Computed values

When La2Te2S (Cmc21) is calculated with r2SCAN+rVV10, the rms displacement at 298 K (S, a) is 0.094 Å, the rms displacement at 298 K (S, b) is 0.100 Å and the rms displacement at 298 K (S, c) is 0.104 Å.

We ran r2SCAN meta-GGA on CaAl₁₂Si₄O₂₇ (P3̄) and found that its rms displacement at 298 K (Ca, c) is 0.090 Å, its rms displacement at 298 K (Ca, perpendicular to c) is 0.109 Å, its rms displacement at 298 K (Al, c) is 0.056 Å, its rms displacement at 298 K (Al, perpendicular to c) is 0.055 Å, its rms displacement at 298 K (Si, c) is 0.051 Å and its rms displacement at 298 K (Si, perpendicular to c) is 0.050 Å.

When HgAsP (R3m) is calculated with r2SCAN+rVV10, the rms displacement at 298 K (Hg, c) is 0.217 Å, the rms displacement at 298 K (Hg, perpendicular to c) is 0.280 Å, the rms displacement at 298 K (As, c) is 0.178 Å, the rms displacement at 298 K (As, perpendicular to c) is 0.101 Å, the rms displacement at 298 K (P, c) is 0.179 Å and the rms displacement at 298 K (P, perpendicular to c) is 0.102 Å.

When Ba₂Sr₂P₂O (I4/mmm) is calculated with r2SCAN+rVV10, the rms displacement at 298 K (Ba, c) is 0.100 Å, the rms displacement at 298 K (Ba, perpendicular to c) is 0.131 Å, the rms displacement at 298 K (Sr, c) is 0.129 Å, the rms displacement at 298 K (Sr, perpendicular to c) is 0.102 Å, the rms displacement at 298 K (P, c) is 0.092 Å and the rms displacement at 298 K (P, perpendicular to c) is 0.108 Å.

We ran r2SCAN meta-GGA on SrCa₄(PO₄)₃F (P6₃) and found that its rms displacement at 298 K (O, c) is 0.096 Å, its rms displacement at 298 K (O, perpendicular to c) is 0.102 Å, its rms displacement at 298 K (F, c) is 0.165 Å and its rms displacement at 298 K (F, perpendicular to c) is 0.097 Å.

We ran r2SCAN+U on BaDy2MnO5 (Pnma) and found that its rms displacement at 298 K (Mn, a) is 0.073 Å, its rms displacement at 298 K (Mn, b) is 0.070 Å, its rms displacement at 298 K (Mn, c) is 0.066 Å, its rms displacement at 298 K (O, a) is 0.084 Å, its rms displacement at 298 K (O, b) is 0.087 Å and its rms displacement at 298 K (O, c) is 0.089 Å.

We ran r2SCAN+U on Li₃Ni₂SbO₆ (C2/m) and found that its rms displacement at 298 K (Sb, a) is 0.053 Å, its rms displacement at 298 K (Sb, b) is 0.052 Å, its rms displacement at 298 K (Sb, c) is 0.062 Å, its rms displacement at 298 K (O, a) is 0.072 Å, its rms displacement at 298 K (O, b) is 0.072 Å and its rms displacement at 298 K (O, c) is 0.075 Å.

We ran r2SCAN meta-GGA on LaYO₃ (Ibca) and found that its rms displacement at 298 K (O, a) is 0.084 Å, its rms displacement at 298 K (O, b) is 0.083 Å and its rms displacement at 298 K (O, c) is 0.084 Å.